DFT results

formula  symmetry  case  theory  remark  result
copper monotelluride (CuTe)  Fm-3m  (110)-oriented surface, thickness t = 9.5 Å  r2SCAN  -  density of states within about 0.2 eV of the Fermi energy 0.446 states/eV per atom
CoCdTe$_{2}$(11-20)  R3m  thickness t = 6.4 Å  PBE  not the ground state  density of states within about 0.2 eV of the Fermi energy 0.968 states/eV per atom; degree of spin polarisation around E$_{F}$ -17.77 %; highest spin moment of any atom 1.897 μB
Ba2InBi  Amm2  (010) surface, 8.0 Å film  PW91  -  density of states within about 0.2 eV of the Fermi energy 0.953 states/eV per atom
NiCoSi$_{2}$(010)  Pmc2$_{1}$  thickness t = 5.7 Å  r2SCAN  -  density of states within about 0.2 eV of the Fermi energy 0.685 states/eV per atom